Simulation summary

When the gas-phase reaction ZrCl3(NHiPr) → ZrCl3 + NHiPr is calculated with a collision-limit estimate on ωB97M(2)//PBE0-D3(BJ) (remark: not checked against measurements), the upper-limit estimate of log10(k_∞ / s⁻¹) at T = 200 °C is -25.2, the upper-limit estimate of log10(k_∞ / s⁻¹) at T = 300 °C is -17.3 and the upper-limit estimate of log10(k_∞ / s⁻¹) at T = 400 °C is -11.8.